First-principles data

IrRhPd (P-3m1) | r2SCAN | average DOS within approximately ±0.4 eV of the Fermi level: 1.207 states/eV per atom
tetragonal RhPdCaGe2 (I-4m2, #119), neutral Rh-on-Ge antisite defect, 25-atom simulation cell | TASK | average DOS within approximately ±0.4 eV of the Fermi level: 0.459 states/eV per atom
tetragonal PbPd2La2 (P4/mbm, #127), Au replacing Pd, 1/12 substitution | mBEEF | average DOS within approximately ±0.4 eV of the Fermi level: 0.558 states/eV per atom
Pt6AlGa (I-42m) | SCAN | average DOS within approximately ±0.4 eV of the Fermi level: 0.467 states/eV per atom
tetragonal CuPt2Mo4Nb (P-4m2, #115), Pd replacing Cu, 1/4 substitution | r2SCAN+rVV10 | average DOS within approximately ±0.4 eV of the Fermi level: 0.751 states/eV per atom
tetragonal SnGa2La2 (P4/mbm, #127), neutral Sn-site vacancy, 30-atom simulation cell | HSE06 | average DOS within approximately ±0.4 eV of the Fermi level: 0.519 states/eV per atom
tetragonal YC2 (I4/mmm, #139), Nb replacing Y, 1/8 substitution | LDA | average DOS within approximately ±0.4 eV of the Fermi level: 0.279 states/eV per atom
monoclinic Mo2Se3Te (Pm, #6), neutral Se-on-Te antisite defect, 24-atom simulation cell | HSEsol (remark: doubtful: the average over energy may be far from the value at the Fermi level itself, and can even change the other way) | average DOS within approximately ±0.4 eV of the Fermi level: 0.138 states/eV per atom